First-principles data

PtIn2 (Fm-3m)
functional: MS0
average DOS within approximately ±0.4 eV of the Fermi level: 0.375 states/eV per atom